First-principles data

Rb1 Se2 Tl1 [I-4m2] / r2SCAN+rVV10 / formation energy: -0.78 eV/atom